the reaction cyclo[CCHCHCHCHCH]* → cyclo[CCCHCHCHCH]* + H* on Mo/N-terminated β-Mo2N(001) | rev-vdW-DF2 (remark: this method missed its lab check) | activation barrier from the adsorbed reactant 0.42 eV
amorphous ternary oxide containing indium and gallium in a mole ratio of 3 to 1, O atom (bonded to 4 In; 2.58 Å from the defect) at interstitial H (charge -1; as H on metal; nearest metals In at 1.8 Å, In at 2.2 Å, In at 2.5 Å, In at 3.0 Å and In at 3.1 Å) | LAK on r²SCAN geometries (remark: such values missed their lab check; a learned potential made the glass; usually not the lowest form at this charge) | quadrupole coupling C_Q of ¹⁷O 2.95 MHz
amorphous In-Ga-Zn oxide (In:Ga:Zn = 5:1:6), Zn atom (bonded to 4 O; to 5 O without the defect; 3.64 Å from the defect) at an O vacancy holding two H (charge 0; as two H on metals; the missing O was bonded to 2 In and 1 Ga; nearest metals Ga at 1.8 Å, In at 2.1 Å, Zn at 3.0 Å, In at 3.2 Å and Zn at 3.4 Å) | LAK on r²SCAN geometries (remark: such values missed their lab check; a learned potential made the glass; includes a lasting rearrangement of the glass) | quadrupole coupling C_Q of ⁶⁷Zn 19.0 MHz
amorphous Al2O3 on amorphous InGaZnO4, Al atom (bonded to 4 O at 1.72 to 1.77 Å; 5.5 Å into the amorphous Al2O3 from the interface) in a stack | HSE06 ΔSCF (remark: atoms' shifts narrowly missed their lab check; one small model of the interface; the frozen core made Al's shifts 12% off in test molecules) | core-level Al 2p binding-energy shift (relative to the mean line inside the amorphous Al2O3) -0.40 eV
second transition state in the aqueous cleavage of the Si-O bond of Si(OH)3-OB(OH)3⁻ (a cluster model of borosilicate glass) by acid hydrolysis with H3O⁺, 3 further explicit waters, etchant at 1 mol/L, associative path; at this point: Si-O breaks and 2 H transfers | B3LYP-D4/C-PCM | Si-O distance (bond to the leaving group) 2.029 Å | magnitude of the imaginary frequency 174 cm-1
gas-phase reaction SiCl2(AsH3) → SiCl2 + AsH3 | a collision-limit estimate on ωB97M(2)//PBE0-D3(BJ) (remark: not checked against measurements; at the collision or kT/h limit) | log10 of an upper bound on the high-pressure rate constant in s⁻¹ (200 °C) 13.0
C⁻ production from gas-phase CI by electron attachment with I atom loss | PBE0-D3(BJ)//ωB97X-D3(BJ) (remark: not checked against measurements) | thermochemical threshold energy at 0 K 1.46 eV
2×1-reconstructed Si(100) with both atoms of each dimer terminated by one Cl apiece, GeCl4 adsorbed, in-plane cell area 1.18 nm², pressure of the gas 10 Pa | transition-state theory on HSE06-D3(BJ)//r²SCAN+rVV10 (remark: not checked against measurements) | log10 of the equilibrium fractional coverage by the intact molecule, ignoring reactions (250 °C) -9.1
bare wurtzite ZnO(10-10), ligand transfer O* + MoF6 → O-MoF5* + F*, which hands F to a top Zn atom (originally bonded to 3 O), 1.34 nm² cell | rev-vdW-DF2//r²SCAN+rVV10 (remark: not checked against measurements; a higher saddle may lie on the way; the saddle may be that of another motion) | activation barrier (from the adsorbed state) 0.24 eV | transition-state energy (relative to the separated reactants) -1.51 eV | reverse barrier 0.12 eV
polar o-Hf0.5Zr0.5O2 with 9.38% of the cations replaced by Mn and 4.69% of the O sites left vacant as compensation, 0 GPa, Zr15Hf14Mn3O61 quasirandom supercell, single configuration, single domain, 1-axis on the long axis, 3-axis on the polarization vector as defined from cubic fluorite | r²SCAN+rVV10 (remark: not checked against measurements) | elastic constant C11 329 GPa | elastic constant C22 361 GPa | elastic constant C33 358 GPa | elastic constant C23 124 GPa | elastic constant C13 111 GPa | elastic constant C12 140 GPa
aluminum arsenide in F-43m, cubic, Zn_Al at the (110) APB, with an in-plane translation away from the ideal structure, q = -1 | r²SCAN (remark: not checked against measurements; the reference site may not be converged) | segregation energy (on the site nearest the fault plane, negative if bound) 0.060 eV | segregation energy (on the lowest site near the fault, negative if bound) -0.059 eV
methylated amorphous SiO2 with 2.8 × 10¹⁴ Si-CH3/cm² and 1.4 × 10¹⁴ OH/cm² (SiOCH model), Mo(CO)6 adsorbed, in-plane cell area 1.45 nm², pressure of the gas 10 Pa | transition-state theory on r²SCAN+rVV10 (remark: not checked against measurements; one patch of a glass that a learned potential made; the slab may have a lower form) | log10 of the equilibrium fractional coverage by the intact molecule, ignoring reactions (250 °C) -8.0
wurtzite AlN with Fe on 4.17% of the cation sites, stress-free, one quasi-random Al46Fe2N48 cell, single domain | HSE06 (remark: not checked against measurements) | elastic constant C11 399 GPa | elastic constant C12 141 GPa | elastic constant C13 112 GPa | elastic constant C33 374 GPa | elastic constant C44 120 GPa
gaseous CoMe(CO)4, name: tetracarbonyl(methyl)cobalt | binary-encounter-Bethe (BEB) theory on Hartree-Fock orbitals with an ωB97M-V threshold (remark: not checked against measurements; its ionization threshold is unsure; Hartree-Fock's electronic state may differ from DFT's) | electron-impact ionization rate coefficient (Maxwellian electrons, kT = 2 eV) 3.7e-16 m³/s | electron-impact ionization rate coefficient (Maxwellian electrons, kT = 3 eV) 2.4e-15 m³/s | electron-impact ionization rate coefficient (Maxwellian electrons, kT = 5 eV) 1.4e-14 m³/s | electron-impact ionization rate coefficient (Maxwellian electrons, kT = 10 eV) 8.1e-14 m³/s
Nb_Hf in free-standing monolayer 1T-HfS2 | dielectric-dependent range-separated hybrid r²SCAN (remark: such values missed their lab check) | transition level above valence band (-1/-2) 2.88 eV | transition level below conduction band (-1/-2) 0.18 eV | transition level relative to the vacuum level (-1/-2) -4.62 eV
OH-terminated amorphous HfO2 (6.7 OH nm⁻²), reaction O-H* + Ru(C6H6)(chd) → O-Ru(C6H6)(chd·H)* (Ru(C6H6)(chd) = (benzene)(1,3-cyclohexadiene)ruthenium), cell footprint 1.19 nm² | r²SCAN+rVV10 (remark: not checked against measurements; one patch of a glass that a learned potential made) | reaction energy (from the separated reactants to the adsorbed products) -0.74 eV
atomic H adsorbed on Si-terminated CoSi2(111) precovered with 4.0 (Cp) per nm², 1.49 nm² cell | optB88-vdW//rev-vdW-DF2 (remark: the same calculation in rev-vdW-DF2 missed its lab check on clean surfaces; the clean surface's cell may differ in width) | change in adsorption energy from the clean surface (positive if weaker) -0.11 eV
the gas-phase dissociative ionization e⁻ + SiCl2(CO) → SiCl(CO) + Cl⁺ + 2 e⁻ | CCSD(T)//ωB97X-D3(BJ) (remark: not checked against measurements) | thermochemical threshold energy at 0 K 16.78 eV
additional La atom in phosphosilicate glass (PSG) containing one P atom for every eight Si atoms, charge +3, Fermi level at the gap centre, ⟨lowest-energy site⟩ averaged over the simulation cells | r²SCAN+rVV10 on r²SCAN geometries (remark: not checked against measurements; the glass is a bond-switching model) | solution energy (against bulk La) -1.59 eV | solution energy (against a free La atom) -5.80 eV
[Cu(C2H4N4)(OH)(H2O)3]⁺ in aqueous solution, square pyramidal, doublet, ligand bound by 1 ring N, protonated at ring N; ligand, in any protonation state: 3-amino-1,2,4-triazole | B3LYP-D4/C-PCM with 12 explicit outer waters | mean bond length from Cu to the ligand's ring N 1.995 Å | mean bond length from Cu to hydroxide 1.933 Å | mean bond length from Cu to water 2.150 Å | number of hydrogen bonds donated to the outer waters 7 | number of hydrogen bonds accepted from the outer waters 6
two-layer ZrSe2 with antiparallel alignment and atomic planes ordered AbC AcB from bottom to top, under -2% biaxial strain, stacking listed bottom to top, anions in uppercase | r²SCAN+rVV10 (remark: not checked against measurements) | valence band maximum relative to the vacuum above (at Γ) -5.717 eV | share of the valence band maximum on layer 1 from the bottom 82 % | share of the valence band maximum on layer 2 from the bottom 18 % | conduction band minimum relative to the vacuum above (at M) -5.231 eV | share of the conduction band minimum on layer 1 from the bottom 1 % | share of the conduction band minimum on layer 2 from the bottom 99 %
atomic H adsorbed on Ru(0001) precovered with 1.3 dmpd per nm², 1.59 nm² cell, dmpd: 2,4-dimethylpentadienyl | optB88-vdW//rev-vdW-DF2 (remark: the same calculation in rev-vdW-DF2 missed its lab check on clean surfaces) | formation energy (against H2(g)) -0.50 eV
aqueous [Zn(NO3)(OH)(H2O)3], square pyramidal, singlet, ligand bound by 1 O; ligand, in any protonation state: nitrate | ωB97M-V/SMD//B3LYP-D4 with 12 explicit outer waters | total intrinsic atomic orbital charge on the outer waters 0.12 e
gas-phase reaction Se(NMe2)2 + NH3 → Se(NH2)(NMe2) + HNMe2 | ωB97M(2)//PBE0-D3(BJ) (remark: not checked against measurements) | reaction enthalpy at 298 K 18.0 kJ/mol
a-InGaZnO4, In atom (bonded to 6 O at 2.10 to 2.40 Å), defect-free quenched configuration #5 | LAK on r²SCAN geometries (remark: such values missed their lab check, which had only other elements; a learned potential made the glass) | quadrupole coupling C_Q of ¹¹⁵In -230 MHz
bare RuAl (110) substrate, F atom (bonded to Al and Ru of the surface; one of 2 alike) of reacted F2 (split into 2 × F (on Al and Ru)), surface concentration Γ = 1.00 nm⁻² | PBEsol ΔSCF on r²SCAN+rVV10 geometries (remark: its lab check passed, but had no case like this; other products may be lower) | core-level F 1s binding energy (from the Fermi level, calibrated to one measured line) 684.28 eV
chlorine on Mo sites in the tetragonal MoSi2(110) / Ta-terminated WC-type TaN(0001) coincidence interface, A = 0.71 nm² per solute, coincidence lattice of 4:9 surface meshes, azimuthal rotation 0.1°, TaN strained by 2.8% and 2.5% | PBEsol (remark: the same calculation in r2SCAN missed its lab check; an idealized interface, with no sites tried inside the TaN; the conductor would break within itself first) | Rice-Wang change in the work of separation per solute atom (negative if embrittling) (solute on the TaN fracture surface) -5.34 eV
adsorbate-free anatase TiO2(101), ordered monolayer of the alcohol C8H18O (R-OH → RO* + H*, R = octyl, H* on a surface anion), 3.45 molecules/nm², 2 per cell | rev-vdW-DF2 (remark: this kind of calculation missed its lab check; such tilts were far too large; protons moved, so the layer isn't quite the equation's product) | mean tilt of the tails from the surface normal 52.5 degrees
the Σ3 (111)[1-10] symmetric tilt grain boundary in fluorite NiSi2 | PBEsol (remark: not checked against measurements) | work of separation 1.54 J/m²
Si dangling bond (backed by two N and one O) with added OH near the interface of Si2N2O on Si(001), 3.5 Å from interface 1 on the amorphous Si2N2O side | HSE06 (remark: one site in one model; shallow levels aren't counted; a lower structure may be missing) | stable charge across the gap of Si 0.00 e
zinc-blende GaAs in F-43m, interstitial C, charge +1, spin 1/2, about C2v symmetry, nucleus: As with 4 Ga at 2.43 to 2.46 Å, 5.55 Å from the atom with the most spin, mean of 4 alike | DD-PBE0 on HSE06 geometries (remark: the isotropic part lacks core polarization) | isotropic ⁷⁵As hyperfine coupling a 19.5 MHz | axial ⁷⁵As hyperfine coupling b (A∥ = a + 2b) 4.61 MHz
hydroxyl-terminated α-Al2O3(0001) at a bridging OH coverage of 15.3 nm⁻², Ga atom (in C4H10Ga; bonded to 2 C, and to 2 O of the surface) of the adsorbed product of the step O-H* + GaEt3 → O-GaEt2* + C2H6, surface concentration Γ = 0.73 nm⁻² | r²SCAN ΔSCF on r²SCAN+rVV10 geometries (remark: its lab check passed, but had no case like this; its calibration, in a metal, may not carry over; the product may have lower forms) | core-level Ga 2p3/2 binding energy (from the vacuum level of the adsorbate-free surface, calibrated to one measured line) 1120.71 eV